Simulation summary

| crystal | symmetry | case | functional | remark | result |
|---|---|---|---|---|---|
| Pd₄S (tetrapalladium sulfide) | P-42₁c, No. 114 | at T = 300 K | r2SCAN meta-GGA | metallic, and in good metals electrons carry most of the heat; the lattice part leaves out scattering by electrons, so may be too high | electronic thermal conductivity from the Wiedemann–Franz law at 300 K 13 W m-1 K-1; a-axis lattice thermal conductivity 1.5 W m-1 K-1; phonon thermal conductivity along b 1.5 W m-1 K-1; lattice thermal conductivity along the c axis 1.6 W m-1 K-1 |
| AlGaAg₂Te₄ | I-4, No. 82 | electron transport | HSE06+SOC | - | 900 K Seebeck coefficient when doped to 1e+18 carriers per cubic centimeter -466 μV/K; 900 K Seebeck coefficient when doped to 1e+19 carriers per cubic centimeter -285 μV/K; 900 K Seebeck coefficient when doped to 1e+20 carriers per cubic centimeter -161 μV/K |